Simulation summary

Crystal  System  Theory  Remark  ΔE for filling V_O with ½F₂ (q = 0 → +1, EF = E_CBM, negative if favorable) [eV]  ΔE for filling V_O with ½F₂ (q = +2 → +1, EF = E_CBM, negative if favorable) [eV]
F occupying the oxygen site in a-InGaZnO₄ cooled from the melt at 270 K/ps  at an O site originally bonded to Ga at 1.90 Å, Ga at 2.04 Å, In at 2.12 Å, In at 2.30 Å  DFT-r2SCAN  a learned potential made the glass; not checked against measurements; one site in one model  -5.02  -3.62
F dopant at the O site of amorphous Ga-Zn-O with cation ratio Ga:Zn = 1:5  at an O site originally bonded to Ga at 1.80 Å, Zn at 1.89 Å, Zn at 1.98 Å  HSE06 (relaxed in HSE06)  a learned potential made the glass; not checked against measurements; one site in one model  -4.12  -5.04